* BiNi2ScO6 (space group R3): r2SCAN+U modulus of elasticity in shear 79 GPa, E 205 GPa
* ScHf2Sn (space group Cmcm): r2SCAN+rVV10 modulus of elasticity in shear 53 GPa, E 133 GPa
* Ge2Te3 (space group P-31m): r2SCAN+D4 modulus of elasticity in shear 8 GPa, E 21 GPa
* Sc4SnS2 (space group Cmcm): r2SCAN+rVV10 modulus of elasticity in shear 46 GPa, E 119 GPa
* Mg2In2Te5 (space group P-3m1): DFT-r2SCAN modulus of elasticity in shear 12 GPa, E 31 GPa
* Ba2NiIr (space group Amm2): DFT (LDA) modulus of elasticity in shear 14 GPa, E 38 GPa
* La5Ge3N (space group I4/mcm): r2SCAN+rVV10 modulus of elasticity in shear 35 GPa, E 83 GPa
* PrMnSi (space group P4/nmm): DFT-r2SCAN modulus of elasticity in shear 51 GPa, E 124 GPa
* CdZr(AsO4)2 (space group I-4m2): DFT-r2SCAN modulus of elasticity in shear 62 GPa, E 165 GPa
* ZnTi4N3 (space group P6_3/mmc): DFT-PBEsol modulus of elasticity in shear 122 GPa, E 305 GPa
* LiBe4P3 (space group R-3m): DFT-r2SCAN modulus of elasticity in shear 56 GPa, E 133 GPa
* OsAl3 (space group P4_2/mnm): r2SCAN+rVV10 modulus of elasticity in shear 82 GPa, E 205 GPa
* SrMg6Si2 (space group C2/m): DFT-r2SCAN modulus of elasticity in shear 31 GPa, E 75 GPa
* Ti3Ru (space group Immm): DFT-r2SCAN modulus of elasticity in shear 81 GPa, E 207 GPa
* Au3Te6Se4 (space group P-1): r2SCAN+rVV10 modulus of elasticity in shear 9 GPa, E 24 GPa
* LiMo2O4 (space group Imma): r2SCAN+U modulus of elasticity in shear 45 GPa, E 115 GPa